Relaxed structures from a DFT study of K on Al's site in GaAl3P4 (P-43m)

They can include metastable forms and reference structures, such as a clean host or a free molecule. Learned potentials proposed many of the starting structures, and made any amorphous part.

A periodic cell (Al17Ga6KP24, charge -2), relaxed in r2SCAN with forces of up to 0.10 eV/Å left:
48
Lattice="-5.4726 -5.4726 5.4726 -5.4726 5.4726 5.4726 -5.4726 0 -10.9453" pbc="T T T"
P -7.153 1.048 -6.559
Al -8.208 -2.783 -5.475
Ga -5.536 -0.087 -5.406
Al -8.267 2.694 -5.447
P -9.349 -4.405 -4.353
P -4.109 1.332 -4.107
P -9.629 1.374 -4.066
P -6.881 -1.439 -4.012
Al -5.51 -2.752 -2.66
Al -8.197 0.05 -2.702
Al -2.766 -0.031 -2.731
Al -10.969 2.724 -2.728
K -10.921 -2.855 -2.639
P -12.314 1.378 -1.391
P -6.804 1.419 -1.366
P -9.6 4.091 -1.362
P -6.886 -4.131 -1.347
P -4.135 -1.376 -1.335
P -9.35 -1.117 -1.122
Al -8.202 -2.705 0.047
Ga -10.95 0.043 0.034
Ga -5.499 0.002 0.02
Al -8.236 2.729 0.001
P -12.279 -1.437 1.349
P -6.837 -1.37 1.43
P -1.396 -1.381 1.381
P -4.107 1.346 1.367
P -9.61 1.42 1.43
P -6.857 4.093 1.362
Al -10.915 -2.745 2.712
Al -13.656 -0.081 2.701
Al -8.225 0.024 2.74
Al -5.486 2.711 2.692
Al -5.533 -2.764 2.785
Al -2.818 -0.084 2.779
P -4.114 4.036 4.033
P -6.89 -4.148 4.116
P -9.601 -1.359 4.069
P -4.181 -1.445 4.139
P -6.861 1.412 4.077
Ga -5.469 5.389 5.42
Al -8.247 -2.711 5.453
Ga -10.966 -0.008 5.471
Ga -5.52 0.021 5.46
Al -8.231 2.73 5.494
P -7.043 -1.196 6.668
P -9.646 1.398 6.854
Al -8.248 0.025 8.18

A periodic cell (Al17Ga6KP24, charge -2), relaxed in r2SCAN:
48
Lattice="-5.4726 -5.4726 5.4726 -5.4726 5.4726 5.4726 -5.4726 0 -10.9453" pbc="T T T"
Al -8.212 -0.068 -8.146
P -9.59 -1.433 -6.79
P -6.938 1.187 -6.717
Al -8.216 2.641 -5.481
Ga -10.886 5.399 -5.483
Al -8.183 -2.823 -5.445
Ga -5.505 -0.071 -5.44
P -9.434 -4.301 -4.211
P -9.59 1.34 -4.069
P -4.091 1.316 -4.1
P -12.308 4.072 -4.093
P -6.851 -1.423 -4.036
K -11.07 -2.379 -2.891
Al -5.484 -2.736 -2.67
Al -8.163 0.02 -2.676
Al -2.729 -0.027 -2.724
Al -10.939 2.709 -2.727
P -12.281 1.34 -1.376
P -6.775 1.405 -1.365
P -9.569 4.069 -1.359
P -4.1 -1.376 -1.335
P -9.303 -1.167 -1.095
Ga -5.465 -0.005 0.028
Al -8.202 2.717 0
Al -8.163 -2.744 0.073
Ga -10.898 0.013 0.054
P -12.301 -1.43 1.329
P -6.832 4.112 1.341
P -6.82 -1.357 1.441
P -4.067 1.337 1.379
P -9.58 1.425 1.435
Al -10.935 -2.747 2.675
Al -13.653 -0.07 2.711
Al -5.443 2.758 2.663
Al -5.514 -2.721 2.801
Al -8.206 0.025 2.756
P -9.622 -1.381 4.024
P -6.814 1.456 4.03
P -6.841 -4.153 4.128
P -12.331 1.346 4.116
P -4.071 4.048 4.052
Al -8.268 -2.747 5.401
Ga -5.484 0.052 5.41
Ga -10.933 0.002 5.452
Al -8.201 2.715 5.492
P -7.304 -0.942 6.389
P -9.662 1.439 6.862
Al -8.273 0.067 8.189

A periodic cell (Al17Ga6KP24, atomic moments summing to 1 μB), relaxed in r2SCAN:
48
Lattice="-5.4726 -5.4726 5.4726 -5.4726 5.4726 5.4726 -5.4726 0 -10.9453" pbc="T T T"
Al -8.185 -0.053 -8.164
P -9.57 -1.439 -6.822
P -6.884 1.265 -6.8
Al -8.215 -2.851 -5.451
Ga -5.527 -0.058 -5.491
Al -8.205 2.62 -5.494
Ga -10.894 5.416 -5.457
P -9.534 -4.21 -4.147
P -6.856 -1.441 -4.085
P -9.602 1.314 -4.077
P -4.117 1.297 -4.106
P -12.309 4.064 -4.102
Al -8.093 0.053 -2.753
Al -5.494 -2.733 -2.68
K -10.942 -2.079 -2.744
Al -2.738 -0.04 -2.736
Al -10.946 2.71 -2.736
P -4.105 -1.384 -1.35
P -12.292 1.313 -1.398
P -6.776 1.403 -1.35
P -9.582 4.064 -1.371
P -9.132 -1.01 -0.918
Ga -5.455 -0.019 0.017
Al -8.215 2.728 -0.008
Al -8.125 -2.848 0.102
Ga -10.977 0.044 0.11
P -12.323 -1.439 1.35
P -6.843 4.091 1.35
P -6.816 -1.37 1.419
P -4.089 1.318 1.392
P -9.579 1.417 1.428
Al -10.923 -2.751 2.689
Al -13.707 -0.052 2.693
Al -8.211 0.007 2.737
Al -5.456 2.741 2.68
Al -5.498 -2.75 2.784
P -6.842 1.417 4.047
P -6.832 -4.173 4.107
P -9.603 -1.373 4.054
P -12.333 1.32 4.086
P -4.092 4.03 4.086
Al -8.297 -2.85 5.375
Ga -5.445 0.042 5.362
Ga -10.964 -0.02 5.454
Al -8.207 2.729 5.481
P -7.293 -1.008 6.391
P -9.646 1.404 6.824
Al -8.331 0.054 8.226

A periodic cell (Al17Ga6KP24, atomic moments summing to 1 μB), relaxed in r2SCAN:
48
Lattice="-5.4726 -5.4726 5.4726 -5.4726 5.4726 5.4726 -5.4726 0 -10.9453" pbc="T T T"
P -7.138 0.999 -6.534
Al -8.226 -2.816 -5.435
Ga -5.43 -0.11 -5.432
Al -8.272 2.696 -5.424
P -9.569 -4.142 -4.108
P -6.824 -1.45 -4.067
P -9.623 1.346 -4.059
P -4.088 1.334 -4.117
P -12.287 4.084 -4.119
Al -8.113 0.044 -2.781
Al -2.72 -0.034 -2.754
Al -5.465 -2.751 -2.676
Al -10.971 2.725 -2.711
K -11.29 -2.399 -2.428
P -4.084 -1.376 -1.364
P -12.311 1.343 -1.37
P -6.771 1.399 -1.385
P -9.552 4.075 -1.396
P -9.212 -1.074 -1.069
Al -8.127 -2.793 0.048
Ga -16.348 -0.007 0.006
Ga -5.447 -0.007 -0.011
Al -8.183 2.731 -0.03
Ga -10.924 0.059 0.058
P -12.298 -1.398 1.326
P -6.819 4.098 1.334
P -6.805 -1.356 1.389
P -9.553 1.425 1.4
P -4.075 1.351 1.358
Al -10.92 -2.732 2.68
Al -2.772 -0.101 2.709
Al -13.691 -0.009 2.671
Al -8.187 0.018 2.715
Al -5.44 2.753 2.682
Al -5.508 -2.753 2.75
P -9.58 -1.363 4.029
P -6.814 1.418 4.038
P -6.832 -4.157 4.088
P -4.12 -1.452 4.105
P -12.311 1.324 4.09
Al -8.252 -2.791 5.371
Ga -10.931 -0.017 5.441
Ga -5.424 0.041 5.377
Al -8.179 2.735 5.461
P -7.17 -1.047 6.456
P -9.622 1.418 6.806
Al -8.28 0.079 8.184
P -9.541 -1.396 9.538

A periodic cell (Al17Ga6KP24), relaxed in r2SCAN with forces of up to 0.11 eV/Å left:
48
Lattice="-5.4726 -5.4726 5.4726 -5.4726 5.4726 5.4726 -5.4726 0 -10.9453" pbc="T T T"
Al -8.171 -0.04 -8.159
P -9.564 4.033 -6.852
P -9.564 -1.434 -6.829
P -6.85 1.294 -6.824
Ga -5.526 -0.058 -5.499
Al -8.202 2.605 -5.495
Al -8.223 -2.865 -5.449
Ga -10.894 5.418 -5.446
P -9.576 -4.172 -4.117
P -6.856 -1.442 -4.093
P -9.596 1.29 -4.072
P -4.118 1.293 -4.094
P -12.309 4.059 -4.093
Al -5.497 -2.734 -2.683
K -10.947 -1.918 -2.727
Al -2.736 -0.052 -2.737
Al -8.087 0.03 -2.729
Al -10.948 2.691 -2.736
P -12.297 1.291 -1.397
P -9.585 4.056 -1.379
P -4.106 -1.388 -1.349
P -6.769 1.403 -1.348
P -9.135 -1.051 -0.918
Ga -5.457 -0.022 0.02
Al -8.213 2.729 -0.017
Al -8.135 -2.86 0.102
Ga -10.961 0.024 0.106
P -6.837 4.085 1.347
P -12.335 -1.431 1.355
P -6.82 -1.356 1.424
P -4.087 1.319 1.384
P -9.576 1.423 1.419
Al -10.923 -2.743 2.689
Al -13.728 -0.039 2.686
Al -8.209 0.021 2.734
Al -5.449 2.738 2.684
Al -5.5 -2.746 2.779
P -9.601 -1.358 4.037
P -6.831 -4.177 4.095
P -12.336 1.32 4.087
P -6.843 1.417 4.056
Al -8.287 -2.855 5.368
Ga -10.962 -0.022 5.445
Ga -5.458 0.02 5.371
Al -8.205 2.728 5.489
P -7.281 -1.054 6.4
P -9.651 1.403 6.817
Al -8.331 0.034 8.203

A periodic cell (Al35Ga12KP48, atomic moments summing to 1 μB), relaxed in r2SCAN:
96
Lattice="5.4726 10.9453 5.4726 5.4726 5.4726 -10.9453 -5.4726 10.9453 -5.4726" pbc="T T T"
Al 0.001 13.686 -13.677
Al 2.752 21.876 -13.636
P 1.385 15.054 -12.326
P 4.097 17.79 -12.319
Al 2.737 19.196 -10.967
Al 2.737 13.704 -10.942
Ga 0.077 16.326 -10.839
P 3.717 10.009 -10.012
P 1.321 12.369 -9.593
P 4.111 15.055 -9.574
P 1.397 17.798 -9.562
P 6.84 17.78 -9.57
P 4.106 20.526 -9.574
P -1.39 15.005 -9.52
Al 0.006 8.207 -8.208
K 4.834 8.202 -8.199
Al -2.724 10.937 -8.203
Al 2.668 11.06 -8.183
Al -0.009 13.682 -8.166
Al 5.476 13.682 -8.211
Al 2.747 16.413 -8.197
Al 0.003 19.145 -8.204
Al 5.447 19.147 -8.238
Al 2.735 21.887 -8.212
P 6.783 20.54 -6.896
P 1.398 9.562 -6.846
P 6.908 9.631 -6.798
P -1.355 12.305 -6.846
P 4.128 12.315 -6.827
P 1.38 15.047 -6.834
P 6.85 15.043 -6.838
P 4.113 17.786 -6.837
P 1.372 20.519 -6.84
P 4.093 23.268 -6.846
P 3.716 6.396 -6.397
Al 8.132 19.131 -5.589
Al -2.732 8.213 -5.483
Ga -5.395 10.946 -5.477
Ga 0.009 10.948 -5.472
Ga 5.562 10.947 -5.472
Al 2.748 13.678 -5.468
Al 8.225 13.679 -5.466
Ga 0 16.405 -5.465
Ga 5.481 16.408 -5.472
Al 2.74 19.149 -5.473
Ga 5.453 21.899 -5.478
Al 2.727 24.605 -5.455
Al -2.728 13.641 -5.449
Al 2.666 8.223 -5.349
P -4.04 12.264 -4.154
P -1.354 9.573 -4.124
P 4.133 9.587 -4.106
P 1.379 12.313 -4.101
P 6.847 12.35 -4.067
P -1.369 15.049 -4.103
P 4.106 15.051 -4.098
P 9.599 15.057 -4.114
P 1.376 17.779 -4.115
P 6.867 17.789 -4.091
P 4.112 20.518 -4.107
P 1.313 6.824 -4.035
Al -2.728 10.962 -2.779
Al 0.016 19.147 -2.752
Al -0.005 2.736 -2.731
Al 2.735 5.466 -2.709
Al -0.022 8.251 -2.732
Al 2.734 10.927 -2.74
Al -0.007 13.678 -2.738
Al 5.43 13.654 -2.723
Al 8.132 16.292 -2.747
Al 2.733 16.415 -2.736
P 1.379 4.086 -1.358
P 4.107 6.842 -1.362
P -1.397 6.892 -1.409
P 1.368 9.577 -1.363
P 4.078 12.292 -1.359
P 1.367 15.049 -1.371
P -1.347 17.814 -1.378
P 4.106 17.788 -1.376
P 1.38 20.497 -1.402
P 6.772 14.993 -1.332
Ga 0.073 5.577 -0.087
Al 2.741 8.211 0.005
Ga 5.473 10.939 0.003
Ga -0.005 10.956 -0.009
Al 2.72 13.674 0
Ga -0.006 16.422 -0.005
Ga 5.448 16.42 0.015
P 1.394 6.848 1.387
P 4.109 9.573 1.368
P 6.838 12.302 1.385
P 4.088 15.042 1.374
P 1.365 17.8 1.36
Al 2.741 10.935 2.735
Al 2.722 16.427 2.718
P 4.115 12.298 4.102

A periodic cell (Al35Ga12KP48, atomic moments summing to 1 μB), relaxed in r2SCAN:
96
Lattice="5.4726 10.9453 5.4726 5.4726 5.4726 -10.9453 -5.4726 10.9453 -5.4726" pbc="T T T"
Al 0 13.684 -13.683
P 1.36 15.057 -12.326
P 1.813 20.9 -11.87
Al 2.72 13.702 -10.964
Ga -0.053 16.402 -10.964
Al 2.826 19.063 -10.848
P 3.656 9.948 -10.02
P 6.834 12.279 -9.569
P 1.317 12.366 -9.607
P -1.393 15.035 -9.562
P 4.105 15.029 -9.576
P 1.353 17.748 -9.57
P 4.142 20.528 -9.537
Al 2.743 5.454 -8.161
K 5.473 8.85 -8.21
Al -2.72 10.936 -8.216
Al 2.615 11.015 -8.194
Al -0.025 13.701 -8.212
Al 5.471 13.665 -8.209
Al 2.731 16.389 -8.207
Al 0.001 19.132 -8.206
Al 5.472 19.118 -8.21
Al 2.74 21.885 -8.185
P -1.341 12.306 -6.874
P 6.801 20.524 -6.884
P 4.04 6.772 -6.79
P 1.376 9.545 -6.835
P 4.108 12.28 -6.848
P 1.373 15.027 -6.836
P 6.838 15.026 -6.844
P 4.099 17.762 -6.847
P 1.366 20.506 -6.845
P 4.095 23.27 -6.84
Al 8.115 19.058 -5.572
Ga -0.004 5.466 -5.461
Al 2.732 8.124 -5.47
Ga -5.421 10.928 -5.459
Ga -0.002 10.933 -5.486
Al -2.735 13.596 -5.474
Al 2.732 13.654 -5.466
Al 8.225 13.701 -5.453
Ga 0.005 16.396 -5.468
Ga 5.469 16.395 -5.469
Al 2.743 19.139 -5.482
Ga 5.451 21.887 -5.484
Ga 5.457 11.014 -5.348
P -4.044 12.244 -4.157
P 1.342 6.829 -4.071
P 4.097 9.543 -4.107
P -1.352 9.564 -4.126
P 1.371 12.288 -4.1
P -1.375 15.018 -4.113
P 4.096 15.029 -4.107
P 9.583 15.059 -4.095
P 1.382 17.769 -4.116
P 6.837 17.753 -4.092
P 4.109 20.505 -4.114
P 6.859 12.375 -4.031
Al 0.001 8.23 -2.762
Al -2.746 10.928 -2.784
Al 0.05 19.169 -2.758
Al 2.72 5.452 -2.735
Al 2.737 10.915 -2.733
Al 0.002 13.664 -2.736
Al 5.444 13.696 -2.687
Al 2.734 16.398 -2.737
Al -2.614 16.489 -2.75
Al 5.474 19.139 -2.741
P 1.372 4.07 -1.362
P 4.102 6.814 -1.37
P -1.399 6.895 -1.429
P 1.372 9.556 -1.36
P -1.366 12.285 -1.384
P 4.083 12.294 -1.362
P 1.365 15.033 -1.367
P -1.305 17.846 -1.352
P 4.105 17.768 -1.381
P 1.394 20.509 -1.393
P 6.817 15.034 -1.349
Ga 0.014 5.539 -0.121
Al 2.741 8.181 -0.003
Ga 0 10.925 -0.003
Ga 5.469 10.931 -0.002
Al 2.728 13.666 0.008
Al 8.191 13.673 0.012
Ga 0.023 16.416 0.007
Al 2.751 19.146 -0.017
P 4.104 9.553 1.363
P 1.369 12.289 1.371
P 6.833 12.294 1.373
P 4.098 15.033 1.372
P 1.376 17.796 1.365
Al 2.741 10.915 2.733
Al 5.465 13.664 2.736
Al 2.729 16.41 2.714
P 4.114 12.274 4.094

A periodic cell (Al17Ga6KP24, charge +1, atomic moments summing to 0.5 μB), relaxed in r2SCAN with forces of up to 0.14 eV/Å left:
48
Lattice="-5.4726 -5.4726 5.4726 -5.4726 5.4726 5.4726 -5.4726 0 -10.9453" pbc="T T T"
Al -8.282 -0.253 -8.106
P -9.461 3.991 -6.828
P -7.141 0.497 -5.995
Ga -4.941 0.067 -5.566
Al -8.382 -2.839 -5.456
Al -8.266 2.623 -5.234
P -7.089 -1.121 -4.367
P -9.614 -4.157 -4.039
P -9.726 1.361 -3.98
Al -5.406 -2.634 -2.861
Al -2.623 -0.032 -2.749
Al -11.042 2.762 -2.673
Al -8.292 0.042 -2.641
K -11.877 -2.97 -2.48
P -6.81 -4.007 -1.506
P -9.414 4.024 -1.462
P -9.595 -1.377 -1.408
P -4.074 -1.338 -1.427
P -6.744 1.349 -1.398
P -12.364 1.39 -1.318
Al -8.158 -2.623 -0.102
Ga -10.879 -0.003 -0.066
Ga -16.297 -0.043 0.028
Ga -5.386 0.008 0.006
Al -8.086 2.708 -0.033
P -12.236 -1.407 1.313
P -6.826 -1.307 1.328
P -9.557 1.427 1.296
P -6.751 4.133 1.291
P -9.373 -4.036 1.398
P -1.368 -1.368 1.367
P -3.985 1.34 1.445
Al -13.603 0.013 2.615
Al -10.902 -2.751 2.684
Al -5.59 -2.759 2.681
Al -8.201 0.052 2.684
Al -5.409 2.769 2.681
P -9.556 -1.356 4.027
P -6.839 1.457 4.015
P -6.784 -4.17 4.118
P -4.279 -1.488 4.119
Al -8.228 -2.794 5.378
Ga -10.911 0.069 5.361
Ga -5.473 0.101 5.38
Al -8.202 2.756 5.444
P -7.163 -1.018 6.496
P -9.615 1.426 6.804
Al -8.284 0.095 8.243

A periodic cell (Al17Ga6KP24, charge +3, atomic moments summing to 0.5 μB), relaxed in r2SCAN with forces of up to 0.11 eV/Å left:
48
Lattice="-5.4726 -5.4726 5.4726 -5.4726 5.4726 5.4726 -5.4726 0 -10.9453" pbc="T T T"
P -9.175 -0.883 -6.621
P -7.557 0.69 -6.483
Al -8.271 -2.678 -5.363
Ga -10.971 0.074 -5.398
Al -8.48 2.638 -5.362
Ga -5.603 -0.175 -5.309
P -9.693 -4.098 -4.215
P -6.918 -1.465 -3.872
P -9.725 1.359 -3.887
Al -2.727 0.003 -2.87
Al -8.186 0.152 -2.598
Al -11.042 2.799 -2.649
K -10.927 -2.838 -1.712
P -4.026 -1.451 -1.512
P -6.917 -4.113 -1.357
P -12.51 1.465 -1.39
P -6.685 1.466 -1.442
P -9.668 4.119 -1.302
P -9.279 -0.586 -0.539
Ga -5.381 -0.021 -0.166
Al -8.096 2.797 -0.124
Ga -11.429 0.046 0.017
Al -8.084 -2.658 0.171
P -9.291 1.092 1.05
P -4.092 1.429 1.163
P -9.631 -4.079 1.277
P -6.798 4.103 1.314
P -12.504 -1.426 1.412
P -6.587 -1.348 1.397
Al -2.703 0.041 2.326
Al -5.439 -2.968 2.527
Al -5.429 2.715 2.641
Al -10.879 -2.649 2.659
Al -8.024 -0.042 2.731
Al -13.863 0.048 2.753
Al -10.969 2.611 2.766
P -6.816 -4.114 4.002
P -9.519 -1.298 3.997
P -4.065 4.042 4.028
P -6.75 1.379 4.05
Al -8.152 -2.684 5.339
Ga -10.936 -0.027 5.403
Al -8.14 2.707 5.368
P -6.753 -1.453 6.747
P -9.446 1.28 6.726
P -6.784 4.061 6.712
Al -8.138 -0.111 8.135
Ga -10.921 -0.035 10.805

A periodic cell (Al35Ga12KP48, charge -2), relaxed in r2SCAN:
96
Lattice="5.4726 10.9453 5.4726 5.4726 5.4726 -10.9453 -5.4726 10.9453 -5.4726" pbc="T T T"
Al 2.727 10.94 -13.664
Al 0.002 13.688 -13.677
Al 2.769 21.904 -13.627
P 1.368 15.049 -12.307
P 4.094 17.773 -12.314
Ga 0.007 10.947 -10.953
Al 2.723 13.668 -10.954
Ga -0.039 16.389 -10.924
Al 2.741 19.165 -10.93
Ga 5.465 21.893 -10.941
P 3.605 10.055 -10.067
P 6.849 12.298 -9.566
P 1.297 12.388 -9.573
P 4.1 15.033 -9.577
P 1.368 17.769 -9.574
P 6.834 17.768 -9.569
P 4.104 20.518 -9.568
P -1.414 15.041 -9.544
K 5.252 8.483 -8.458
Al 2.722 5.432 -8.154
Al 0.021 8.2 -8.209
Al -2.715 10.936 -8.213
Al 2.664 11.013 -8.23
Al -0.041 13.712 -8.216
Al 5.469 13.661 -8.208
Al 2.724 16.397 -8.212
Al 8.214 16.405 -8.199
Al -0.004 19.138 -8.218
Al 5.433 19.142 -8.238
Al 2.734 21.891 -8.209
P -1.331 12.309 -6.878
P 4.096 17.764 -6.85
P 6.767 20.497 -6.909
P 1.396 9.558 -6.839
P 4.106 12.298 -6.836
P 1.362 15.036 -6.839
P 6.841 15.032 -6.838
P 9.58 17.765 -6.831
P 1.366 20.512 -6.844
P 4.093 23.265 -6.84
P 3.969 6.682 -6.701
P 7.021 9.735 -6.665
Ga -0.002 5.468 -5.45
Al 2.731 8.138 -5.45
Ga -5.413 10.908 -5.486
Ga 0.008 10.934 -5.496
Al -2.713 13.61 -5.48
Al 2.735 13.663 -5.479
Al 8.223 13.681 -5.454
Ga -0.008 16.395 -5.468
Ga 5.478 16.41 -5.463
Al 2.744 19.141 -5.482
Al 8.142 19.158 -5.544
Ga 5.524 10.957 -5.436
P -3.943 12.144 -4.232
P 1.34 6.835 -4.058
P -1.337 9.564 -4.138
P 4.104 9.565 -4.111
P 1.37 12.303 -4.102
P 6.835 12.36 -4.051
P -1.382 15.037 -4.099
P 4.092 15.038 -4.105
P 9.582 15.054 -4.101
P 1.378 17.767 -4.122
P 6.858 17.768 -4.097
P 4.114 20.507 -4.113
Al -0.001 8.239 -2.771
Al -2.716 10.904 -2.765
Al 0.031 19.15 -2.763
Al -0.004 2.726 -2.716
Al 2.708 5.457 -2.719
Al 2.735 10.918 -2.742
Al -0.013 13.666 -2.735
Al 5.438 13.677 -2.704
Al 2.735 16.406 -2.733
P 4.097 6.831 -1.367
P -1.371 6.918 -1.442
P 1.37 9.568 -1.367
P 4.074 12.295 -1.361
P 1.363 15.039 -1.366
P 6.788 15.015 -1.35
P -1.326 17.835 -1.376
P 4.109 17.776 -1.375
P 1.393 20.486 -1.419
P 1.368 4.081 -1.341
Ga -0.017 5.541 -0.07
Al 2.728 8.193 0.006
Ga -0.007 10.935 -0.005
Ga 5.471 10.938 0.002
Al 2.723 13.671 0.015
Al 8.193 13.679 0.009
Al 2.745 19.148 -0.009
P 4.102 9.566 1.364
P 6.838 12.303 1.379
P 4.094 15.038 1.383
P 1.373 17.788 1.369

A periodic cell (Al35Ga12KP48, charge +2, atomic moments summing to 2 μB), relaxed in r2SCAN with forces of up to 0.17 eV/Å left:
96
Lattice="5.4726 10.9453 5.4726 5.4726 5.4726 -10.9453 -5.4726 10.9453 -5.4726" pbc="T T T"
P 1.368 15.046 -12.314
Al 2.749 13.695 -10.94
Ga 0.041 16.353 -10.869
Al 2.817 19.112 -10.866
P 3.789 9.884 -9.895
P 1.345 12.349 -9.603
P 4.109 15.055 -9.578
P 1.373 17.787 -9.558
P -1.381 15.012 -9.541
P 4.14 20.545 -9.545
K 5.482 8.228 -8.207
Al 2.67 11.027 -8.175
Al 0.024 13.691 -8.197
Al 5.478 13.697 -8.211
Al 2.752 16.412 -8.199
Al 5.477 19.133 -8.214
Al 0.006 19.153 -8.189
Al 2.741 21.895 -8.194
Al 5.481 24.618 -8.213
P 1.376 9.568 -6.851
P -1.328 12.293 -6.879
P 6.813 20.541 -6.878
P 4.112 12.33 -6.845
P 6.846 15.048 -6.842
P 1.383 15.054 -6.838
P 4.11 17.786 -6.845
P 1.378 20.522 -6.843
P 4.11 23.27 -6.847
P 3.8 6.535 -6.538
P 7.166 9.892 -6.526
Al 8.134 19.107 -5.556
Ga 0.024 10.95 -5.474
Al -2.651 13.716 -5.545
Al 2.74 13.688 -5.464
Al 8.211 13.69 -5.477
Ga 0.014 16.418 -5.476
Ga 5.47 16.41 -5.48
Al 2.744 19.15 -5.482
Ga 5.463 21.893 -5.48
Al 2.739 24.614 -5.475
Al 2.675 8.248 -5.393
Ga 5.448 11.029 -5.398
P -3.792 12.004 -4.413
P 1.341 6.826 -4.071
P -1.327 9.549 -4.137
P 4.126 9.578 -4.098
P 1.385 12.308 -4.102
P 6.861 12.363 -4.057
P -1.355 15.048 -4.097
P 9.586 15.046 -4.103
P 4.105 15.054 -4.107
P 1.387 17.777 -4.119
P 6.835 17.787 -4.102
P 4.113 20.517 -4.117
Al 8.131 16.336 -2.772
Al -2.651 16.501 -2.774
Al 0.02 19.149 -2.783
Al 2.748 21.888 -2.764
Al 2.752 5.481 -2.734
Al 0.018 8.229 -2.728
Al -2.652 10.868 -2.7
Al 2.743 10.939 -2.729
Al 0.023 13.679 -2.737
Al 5.436 13.684 -2.719
Al 2.737 16.41 -2.741
Al 5.463 19.152 -2.739
P 1.363 4.098 -1.37
P 4.108 6.838 -1.364
P -1.387 6.884 -1.41
P 1.378 9.583 -1.36
P -1.355 12.319 -1.375
P 4.093 12.308 -1.363
P 1.37 15.052 -1.368
P -1.323 17.831 -1.357
P 4.106 17.78 -1.379
P 1.396 20.488 -1.421
P 6.801 15.019 -1.34
Ga 0.034 5.554 -0.073
Al 2.751 8.216 -0.003
Ga 0.011 10.943 0.007
Ga 5.473 10.94 -0.009
Al 2.731 13.678 -0.002
Ga 0.019 16.424 0
Ga 5.454 16.419 0.007
Al 2.745 19.141 -0.015
P 1.371 6.854 1.367
P 4.108 9.581 1.364
P 1.375 12.311 1.367
P 6.843 12.309 1.359
P 4.097 15.044 1.366
P 1.38 17.797 1.365
Al 2.733 10.933 2.725
Al 5.476 13.678 2.715
Al 2.738 16.418 2.719
P 4.11 12.311 4.083
Ga 5.443 10.869 5.389

A periodic cell (Al35Ga12KP48, charge -1, atomic moments summing to 0.5 μB), relaxed in r2SCAN:
96
Lattice="5.4726 10.9453 5.4726 5.4726 5.4726 -10.9453 -5.4726 10.9453 -5.4726" pbc="T T T"
Al 0.007 13.691 -13.676
Al 2.75 21.887 -13.639
P 1.388 15.061 -12.327
Al 2.732 19.192 -10.973
Al 2.732 13.693 -10.949
Ga 0.044 16.332 -10.856
P 3.727 10.014 -10.024
P 1.301 12.386 -9.591
P 4.111 15.051 -9.582
P 1.391 17.795 -9.574
P 6.841 17.786 -9.573
P 4.1 20.529 -9.582
P -1.389 15.007 -9.514
Al 0.024 8.215 -8.214
K 4.822 8.227 -8.229
Al -2.722 10.937 -8.209
Al 2.678 11.051 -8.234
Al -0.023 13.686 -8.17
Al 5.474 13.681 -8.212
Al 2.739 16.411 -8.211
Al 0.001 19.144 -8.213
Al 5.433 19.147 -8.243
Al 2.737 21.899 -8.217
P 1.417 9.569 -6.852
P 1.377 20.519 -6.852
P 6.773 20.531 -6.916
P 6.911 9.635 -6.801
P -1.348 12.298 -6.85
P 4.114 12.314 -6.839
P 6.848 15.044 -6.839
P 1.374 15.054 -6.837
P 4.102 17.778 -6.843
P 4.094 23.274 -6.845
P 3.75 6.432 -6.434
Al 8.145 19.169 -5.58
Al 2.727 2.73 -5.458
Ga -0.011 5.479 -5.468
Ga 0.017 10.938 -5.487
Ga 5.551 10.947 -5.484
Ga -5.395 10.956 -5.47
Al -2.722 13.632 -5.455
Al 2.745 13.681 -5.478
Al 8.227 13.685 -5.464
Ga -0.002 16.41 -5.466
Ga 5.491 16.422 -5.471
Al 2.743 19.152 -5.478
Ga 5.465 21.9 -5.484
Al 2.686 8.193 -5.374
P -4.036 12.27 -4.151
P -1.354 9.58 -4.135
P 4.128 9.585 -4.112
P 1.384 12.308 -4.11
P 6.84 12.351 -4.076
P -1.368 15.051 -4.101
P 4.106 15.055 -4.111
P 9.599 15.058 -4.109
P 1.379 17.781 -4.115
P 6.879 17.791 -4.096
P 4.115 20.518 -4.112
P 1.305 6.837 -4.037
Al -2.727 10.962 -2.787
Al 0.019 19.154 -2.757
Al 0.002 2.743 -2.732
Al 2.727 5.469 -2.723
Al -0.029 8.255 -2.742
Al 2.734 10.923 -2.743
Al 0 13.676 -2.747
Al 5.424 13.655 -2.727
Al 8.15 16.311 -2.717
Al 2.739 16.416 -2.74
P 1.388 4.086 -1.359
P 4.103 6.842 -1.368
P -1.384 6.896 -1.415
P 1.367 9.577 -1.365
P -1.37 12.32 -1.38
P 4.076 12.29 -1.361
P 1.365 15.053 -1.376
P -1.342 17.821 -1.378
P 4.113 17.793 -1.388
P 1.378 20.503 -1.404
P 6.766 14.987 -1.348
Ga 0.061 5.563 -0.085
Al 2.741 8.213 0.003
Ga 5.479 10.938 -0.003
Ga -0.004 10.958 -0.01
Al 2.722 13.68 -0.003
Ga -0.003 16.428 -0.003
Al 2.746 19.16 -0.019
P 1.392 6.852 1.381
P 4.107 9.583 1.367
P 6.838 12.304 1.378
P 4.095 15.045 1.365
P 1.373 17.804 1.359
Al 2.741 10.946 2.742
Al 2.729 16.427 2.725
P 4.116 12.311 4.101
